β-Si3N4(0001) with 6.0 Si-H and 6.0 NH per nm², etch step (*N)2(*NH)SiH + HF(g) → (*N)2SiHF···*NH2 (HF adding across the Si-N back bond (to *NH)), 1.50 nm² cell | r2SCAN+rVV10 | Si-F distance at the transition state (a bond that the reaction forms) 2.22 Å | N-H distance at the transition state (a bond that the reaction forms) 1.07 Å | fluorine–hydrogen separation in the transition state for the bond that breaks 1.47 Å | TS imaginary frequency (lower bound) 281 1/cm
zircon-type HfSiO4, substitutional B impurity at the Si site next to Si on the Hf site, charge 0, spin 1/2, about C1 symmetry, nucleus: Si with 4 O at 1.57 to 1.67 Å, 3.25 Å from the atom with the most spin | r2SCAN on HSE06 geometries (remark: a lower, rearranged state exists) | site spin magnetisation (Voronoi-cell integration) 0.000 electrons
TiAlN2 (I41/amd), P trapped at a vacancy of Al, P next to 3 N, one Ti atom moved from its own site to a site of Al | DFT-r2SCAN | q_Bader(P) 1.95 e | phosphorus atomic volume V from Bader partitioning 7.7 Å3
one adsorbed Ta atom on a (110)-oriented Cu substrate compressed by 3% along both in-plane directions | transition-state theory on PBEsol with r2SCAN+rVV10's prefactor (remark: not checked against measurements; the adatom is metastable, as it's lower once it enters or rearranges the surface; the adatom is partly embedded, or the surface buckles under it) | single-path hopping rate in the second most favourable direction at 25 °C 7.7e-36 s⁻¹ | single-path hopping rate in the second most favourable direction at 100 °C 3.2e-26 s⁻¹ | single-path hopping rate in the second most favourable direction at 250 °C 2.9e-15 s⁻¹ | single-path hopping rate in the second most favourable direction at 400 °C 3.4e-09 s⁻¹
monoclinic ZrO2 (P21/c), Ti on Zr's site next to interstitial O, charge -1, spin 1/2, about C1 symmetry, nucleus: Zr with 7 O at 2.06 to 2.28 Å, 3.2 Å from the atom with the most spin | DD-PBE0 on HSE06 geometries (remark: this charge is never the stable one) | site spin magnetisation (Voronoi-cell integration) -0.006 electrons
wurtzite GaN (P63mc, hexagonal), substitutional Be impurity at the Ga site next to a substitutional In impurity at the Ga site, charge 0, spin 1/2, about C1 symmetry, nucleus: Ga with 4 N at 1.93 to 1.95 Å, 1.94 Å from the atom with the most spin | DFT-HSE06 | ⁶⁹Ga quadrupole coupling constant 14.2 MHz | electric field gradient asymmetry parameter 0.17 | site spin magnetisation (Voronoi-cell integration) -0.005 electrons | s-projected spin magnetization within the atom's PAW sphere -0.005 electrons | spin-up minus spin-down p occupation in the atom's PAW sphere -0.011 electrons | atomic d spin population ρ_d (PAW sphere) 0.009 electrons
hydroxylated monoclinic HfO2 (-111) facet with 2.3 terminal OH and 2.3 μ-OH groups per nm², Al atom (bonded to C and 2 Cl, and to 2 O of the surface) of intact adsorbed AlMeCl2, coverage = 0.76/nm2 | r2SCAN ΔSCF on r2SCAN+rVV10 geometries (remark: its lab check passed, but had no case like this; its calibration, in a metal, may not carry over; a bond of the surface opens) | Al 2p3/2 binding energy (referenced to the vacuum level of the adsorbate-free surface, calibrated to one measured line) 79.02 eV
Na and B co-doped wurtzite ZnO (16.7% and 16.7% of cation sites, respectively), zero stress, one Zn32Na8B8O48 special quasirandom structure (SQS) | DFT (LDA) (remark: the same calculation in r2SCAN+rVV10 missed its lab check) | in-plane optical dielectric constant (perpendicular to c) 4.01 | high-frequency relative permittivity ε_∞ along c 4.11
alpha-cristobalite SiO2 (101) surface carrying 4.9 × 10¹⁴ single silanols/cm², band of the Hf-Cl stretch of Cl bonded to Hf (the higher in wavenumber of 2 such; one mode per cell) at the reacting site after the step O-HfCl3* + MeOH → O-HfCl2(OMe)* + HCl (earlier: HfCl4 binds at O-H and loses Cl as HCl), A_cell = 1.6 nm² | DFT-PBEsol (remark: the product may have lower forms) | average bond length for the stretching mode 2.334 Å
an O vacancy in amorphous In-Ga-Zn oxide (In:Ga:Zn = 2:3:1), 174-atom sample no. 4 | HSE06 (relaxed in HSE06) + transition-state theory with r2SCAN prefactors (remark: a learned potential made the glass; not checked against measurements; corrected for the glass's own relaxation) | log10 of the diffusion prefactor in cm²/s (charge +2, 100 to 400 °C) -0.9
diamond cubic Si, Se substitutional next to a Te substitutional, lowest-energy structure taken separately for each charge | DFT-HSE06 | (0/1+) thermodynamic transition level above the valence band edge 1.04 eV | d(E_T − E_V)/dp, +1/0 level -12 meV/GPa | d(E_C − E_T)/dp, +1/0 level -6 meV/GPa
AlP (F-43m), interstitial Zn at the Al core of the 30° Shockley partial, Burgers vector 1/6⟨112⟩, line along ⟨110⟩, glide plane (111), core structure: glide set, with its core atoms paired along the line, one defect per 15.5 Å of line | HSE06 on r2SCAN geometries (remark: the same calculation in r2SCAN missed its lab check in Si; includes the potential of a charged line, which depends on the cell) | binding energy to the dislocation in charge state +2 (positive = attractive) 1.22 eV
am-InGaZnO4 with a surface OH concentration of 6.9 per nm², surface O atom (bonded to H and Ga, and to Zr of the adsorbate; donating an H bond to O; 1.4 Å below the adsorbate-free surface's top heavy atom) beside the adsorbed product of the step O-Zr(NMe2)3* + H2O → O-Zr(NMe2)2(OH)* + HNMe2 (earlier: Zr(NMe2)4 binds at O-H and loses NMe2 as HNMe2), coverage = 0.86/nm2 | r2SCAN+rVV10 (remark: one small patch, and a learned potential made the glass; the surface is metastable, as it has a lower form; the product may have lower forms) | d_O-H 0.97 Å | d_O-Ga 2.01 Å | r(O_surf–Zr_ads) 2.16 Å | hydrogen-bond distance from the donated H to the O acceptor 2.11 Å
cleavage of the In–As bond by aqueous OH⁻ in the In(OH)2(H2O)-AsH2 cluster model of InAs, explicit solvation by 4 extra waters, 1 molar etchant, hydrolytic mechanism | PBE0-D3(BJ)/SMD//B3LYP-D4 (remark: this method missed its lab check; the change with temperature is unreliable; the metal has fewer neighbors than in many solids, so may react far more easily than its film; the metal may hold too few waters; ωB97M-V's barriers on metals are below measured ones) | base-10 logarithm of the per-bond Eyring rate in s⁻¹ at 80 °C and an etchant concentration of 1 mol L⁻¹ -4.1
monoclinic Ga2O3, substitutional Fe impurity at the Ga site next to H at an interstitial site, lowest-energy structure taken separately for each charge | DFT-HSE06 (remark: the supercell may bias an open shell's anisotropy; not checked against measurements) | thermodynamic transition level ε(+1/0) relative to the valence band maximum at a hydrostatic volumetric strain of -1.5% 3.104 eV | thermodynamic transition level ε(+1/0) relative to the valence band maximum at a hydrostatic volumetric strain of +1.5% 3.046 eV | (+1/0) charge transition level above the VBM at -2% biaxial strain in the (001) plane 3.217 eV | (+1/0) charge transition level above the VBM at +2% biaxial strain in the (001) plane 2.869 eV | CTL (+1/0) referenced to the valence band edge at -1% strain, uniaxial loading along [100] 3.096 eV | CTL (+1/0) referenced to the valence band edge at +1% strain, uniaxial loading along [100] 3.054 eV
gaseous FeCl(CO)3, name: tricarbonylchloroiron | binary-encounter-Bethe (BEB) theory on G0W0 levels//ωB97X-D3(BJ) (remark: not checked against measurements; a ground state's spin is unsure) | maximum of the total ionization cross section σ_ion(E) for electron collisions 16.1 Å² | peak position of the electron-impact ionization cross section 93 eV
RuO4 adsorbed on Si0.5Ge0.5(100) with OH on the Si and H on the Ge of each dimer, on alternate sides of the row, adsorbed as the whole molecule, 0.82 per square nanometre | r2SCAN+rVV10 (remark: one random arrangement of the alloy; at best metastable, as a reacted form is lower in r2SCAN+rVV10; a bond of the surface opens) | Bader net charge on the adsorbed molecule or its fragments -1.77 e | E_vac(after adsorption) − E_vac(before adsorption) 0.70 eV
diamond-cubic Ge, As substitutional next to an As substitutional, lowest-energy structure taken separately for each charge | DFT-HSE06 (remark: the pair may not be bound) | trace of the relaxation volume tensor for q = +2, E_F at the VBM 6.1 Å3 | relaxation volume in charge state +2 with the Fermi level at the conduction band minimum 22.4 Å3 | rate of change of the formation energy with equibiaxial tensile strain in (001), charge +2, Fermi level at the top of the valence band -36 meV/% | strain derivative of the defect formation energy under uniaxial tension along [110], charge state +2, Fermi level at the VBM -18 meV/%
single Bi adatom on clean RuAl(110) | transition-state theory on rev-vdW-DF2 (remark: the same calculation in r2SCAN+rVV10 missed its lab check on barriers) | adatom hop rate per path along the easy diffusion direction at 25 °C 1900 s⁻¹ | adatom hop rate per path along the easy diffusion direction at 100 °C 120000 s⁻¹ | adatom hop rate per path along the easy diffusion direction at 250 °C 1.3e+07 s⁻¹ | adatom hop rate per path along the easy diffusion direction at 400 °C 1.7e+08 s⁻¹
gas-phase dissociative electron attachment e⁻ + TeH(hmds) → TeH + hmds⁻, hmds: bis(trimethylsilyl)amido | PBE0-D3(BJ)//ωB97X-D3(BJ) (remark: not checked against measurements) | reaction threshold energy from thermochemistry at 0 K -0.18 eV
clean (110) surface of GaAs, neutral Be atom on Ga's site, lateral cell area of 1.35 nm² | RPBE//r2SCAN+rVV10 (remark: r2SCAN+rVV10 missed its lab check) | E_seg (layer 6 → top layer), negative if favorable 0.44 eV | ΔE_seg(L6→L2), negative for favourable segregation 0.18 eV | E_seg(6→3), negative = favourable 0.03 eV | energy of the atom in the fourth layer relative to the sixth layer 0.01 eV
amorphous In-Ga-O with In:Ga = 3:1, In atom (bonded to 5 O and 2 H; to 6 O without the defect; 1.86 Å from the defect) at an O vacancy holding two H (charge 0; as two H on metals; the missing O was bonded to 3 In and 1 Ga; nearest metals In at 2.1 Å, Ga at 2.2 Å, In at 2.3 Å, In at 2.4 Å and In at 3.3 Å) | DFT-r2SCAN (remark: such values missed their lab check, which had only other elements; a learned potential made the glass; the sign means little, as η is near 1) | ¹¹⁵In NMR quadrupolar coupling parameter C_Q -111 MHz | quadrupolar asymmetry parameter η_Q 0.96
the gas-phase protolysis BCl2OCH3 + CH3OH → BCl(OCH3)2 + HCl | transition-state theory with Eckart tunneling on CCSD(T)//ωB97X-D3(BJ) (remark: the same calculation in ωB97M-V missed its lab check on rates) | log10 k at 100 °C (high-pressure limit, k in cm³ molecule⁻¹ s⁻¹) -18.6 | log10 k at 200 °C (high-pressure limit, k in cm³ molecule⁻¹ s⁻¹) -17.8 | log10 k at 300 °C (high-pressure limit, k in cm³ molecule⁻¹ s⁻¹) -17.2 | log10 k at 400 °C (high-pressure limit, k in cm³ molecule⁻¹ s⁻¹) -16.8
amorphous In-Ga-Zn oxide (In:Ga:Zn = 1:4:1), O atom (bonded to 1 In, 2 Ga and 1 Zn; 2.73 Å from the defect) at an O vacancy (charge 0; the missing O was bonded to 1 In, 1 Ga and 1 Zn; nearest metals In at 2.3 Å, Zn at 2.3 Å, Ga at 2.6 Å, Ga at 2.6 Å and Zn at 3.2 Å) | DFT-r2SCAN (remark: such values missed their lab check; a learned potential made the glass; it may ionize in a larger cell; includes a lasting rearrangement of the glass) | C_Q(¹⁷O) -1.88 MHz | quadrupolar asymmetry parameter η_Q 0.58
gas-phase silylation MoH2Cp2 + Si2Cl6 → MoH(SiCl3)Cp2 + SiHCl3 | PW6B95-D3(BJ)//ωB97X-D3(BJ) (remark: not checked against measurements) | reaction enthalpy ΔH_r (298 K) -94.7 kJ/mol
ordered GeSe0.75S0.25 (P-1, triclinic), substitutional Rh impurity at the Ge site, ordered alloy, 2i site coordinated by 1 S and 2 Se, average bond length 2.53 Å, elemental reservoirs | rev-vdW-DF2 with HSE06 band edges (remark: a lower state may be missing; not checked against measurements) | formation energy (E_F = E_g/2) 0.83 eV | lowest-formation-energy charge state at midgap -1 e
InAlP2:Mg (P-4m2, [Mg] = 6.8×10²⁰ cm⁻³, 6.25% of Al sites), atomically ordered alloy, neutral dopants on a regular lattice, r2SCAN cell of the dopant-free crystal, SOC off | DFT-r2SCAN (remark: not checked against measurements) | dopant scattering strength for holes 0.19 eV from the band edge at scattering vector 0.55 Å⁻¹, as rms matrix element times cell volume 37 eV Å³
transition state of the gas-phase oxygen transfer MoCp(CO)(NO) + N2O → MoOCp(CO)(NO) + N2, singlet pathway | ωB97X-D3(BJ) | magnitude of the imaginary wavenumber 434 1/cm | length of the shorter additional bond between the reactants (Mo-N) 2.03 Å | Mo-N Mayer bond index for the shorter of the additional bonds between the reactant fragments 0.60 | d(Mo–N) of the longer extra bond linking the two reactants 3.11 Å | Mayer bond order of the longer additional Mo-N bond between the two reactants 0.15 | Hirshfeld partial charge summed over the first reactant's atoms 0.53 e
Pt2Si (I4/mmm), free-standing 0.2 nm thick (112) film, 1 atomic layer | PBEsol on rescaled r2SCAN geometries (remark: not checked against measurements) | energy ΔE above the bulk crystalline phase (T = 0 K) 1.716 eV per atom | excess energy per unit nominal surface area at 0 K 1.82 J/m2
Si DB with Si_2O backbonding near the HfSiO4/Si(001) interface, 0.7 Å into the Si from interface 1, the upper (001) face of Si against HfSiO4, total charge 0, reaction: Si• + H2O → Si-OH + H | r2SCAN+rVV10 (remark: one path at one site in one model; the start was held apart, and is no minimum; the released atom ends up bonded, not free; more than one step, with one saddle converged; the path dips below its start; not checked against measurements) | forward barrier height 0.22 eV
gas-phase dissociation Mo(CO)5(py)⁻ → Mo(CO)4(py)⁻ + CO, py: pyridine | ωB97M-V//ωB97X-D3(BJ) (remark: not checked against measurements) | fragmentation energy at 0 K 1.18 eV
bare a-Al2O3, surface O atom (bonded to H and 2 Al; donating an H bond to O; 0.2 Å below the adsorbate-free surface's top heavy atom) beside reacted MeOH (split into CH3O (on Al) and H (on O)), coverage = 0.90/nm2 | HSE06 ΔSCF on r2SCAN+rVV10 geometries (remark: one small patch, and a learned potential made the glass; other products may be lower) | O 1s binding energy (referenced to the vacuum level of the adsorbate-free surface, calibrated to one measured line) 537.60 eV | XPS chemical shift of O 1s from the substrate component 0.77 eV